{"compound": "Ag₂In₂S₃Te", "space_group": "C2, no. 5", "system": "(20-1) surface plane, outermost layer Ag, subsurface S, from the bulk band edges", "method": "HSE06 hybrid DFT", "IP [eV]": 6.04}
{"compound": "HfO₂", "system": "diffusion of the Ti_Hf-v_Hf complex, polar orthorhombic, q = -4", "method": "HSE06 hybrid DFT", "remark": "this method missed its lab check", "migration energy along the [0 0 1] direction [eV]": 2.47}
{"compound": "AgMoO2(PO4)", "space_group": "P21/c", "system": "(001) surface, ending in Ag (out of AgO2) over half a plane of O, O, 2 O (out of AgO2) and AgMo2OP, from the bulk band edges", "method": "r2SCAN meta-GGA", "IP [eV]": 6.66}
{"compound": "Pd₂Ge₀.₇₆₂As₀.₂₃₈", "space_group": "P-62m, no. 189", "system": "random solid solution", "method": "r2SCAN meta-GGA", "average first-neighbour Pd–Ge interatomic distance [Å]": 2.60, "average first-neighbour Pd–As interatomic distance [Å]": 2.61}
{"compound": "SZn", "space_group": "F-43m, no. 216", "system": "Cuᵢ diffusion, zinc-blende, q = +1", "method": "r2SCAN meta-GGA", "migration barrier in all three dimensions [eV]": 0.49}
{"compound": "Ca₃HfN₆Zr₂", "space_group": "C2/m, no. 12", "system": "missing N atom, Wyck. 4i, x/a = 0.17, y/b = 0, z/c = 0.06", "method": "r²SCAN with HSE06 band edges", "remark": "further charges may be stable", "zero-phonon line for electron capture in charge state +3 [eV]": 1.03, "reorganization energy for electron capture by the q = +3 defect [eV]": 0.47, "average phonon energy for electron capture in charge state +3 [meV]": 56, "lower-bound Huang-Rhys factor for capture of an electron by the defect with charge +3": 8.5, "classical barrier for nonradiative electron capture in the +3 charge state [eV]": 0.17, "free-to-bound emission peak (radiative electron capture, initial q = +3) [eV]": 0.56}
{"compound": "HfO₄V", "space_group": "C2/m, no. 12", "system": "(110) surface plane, outermost layer O, subsurface O and V", "method": "r²SCAN+U", "sphere-integrated magnetic moment of the topmost vanadium atoms [Bohr magnetons]": 0.73}
{"compound": "C", "space_group": "Fd-3m", "system": "Be on C's site next to a vacancy of C", "method": "r2SCAN meta-GGA", "remark": "Be_C–v_C(-3) may not be converged", "complex binding energy for Be_C[-2] + v_C[-1] ⇌ (Be_C-v_C)[-3] (positive if bound) [eV]": 1.06}
{"compound": "BeCdTe₂", "space_group": "I-42d, no. 122", "system": "F atom occupying a Te lattice site, optimal growth conditions for forming the defect", "method": "r²SCAN+rVV10 with HSE06 band edges", "defect formation enthalpy with the Fermi energy at midgap [eV]": 2.15}
{"compound": "PdSO4", "space_group": "C2/c", "system": "interstitial Li", "method": "r²SCAN with HSE06 band edges", "remark": "further charges may be stable", "ZPL position for hole capture by a center of charge 0 [eV]": 1.90, "E_rel (h⁺ capture at q = 0) [eV]": 0.57, "mean phonon energy of the q → q + 1 hole-capture transition with q = 0 [meV]": 77, "HR factor S, lower limit (h⁺ capture, charge state 0)": 7.4, "classical barrier ΔEb for non-radiative hole capture in the 0 charge state [eV]": 0.77, "peak emission energy Eem for hole capture at charge 0 (if radiative) [eV]": 1.33}
{"compound": "S₃Zr", "space_group": "Cmcm, no. 63", "system": "Br atom occupying a S lattice site, growth environment most conducive to this defect, lattice site 4c (0, 0.72, 0.25)", "method": "r²SCAN+rVV10 with HSE06 band edges", "defect formation enthalpy with the Fermi energy at midgap [eV]": 0.98}
{"compound": "ordered Ga₀.₅Al₁.₅O₃", "space_group": "P-1, no. 2", "system": "missing Ga atom, optimal growth conditions for forming the defect", "method": "r²SCAN with HSE06 band edges", "remark": "further charges may be stable", "E_form at the VBM (q = +3) [eV]": 3.82, "E_form at the VBM (q = +2) [eV]": 4.04, "E_form at the VBM (q = +1) [eV]": 5.06, "E_form at the VBM (q = 0) [eV]": 6.14, "E_form at the VBM (q = -1) [eV]": 8.01, "E_form at the VBM (q = -2) [eV]": 10.31}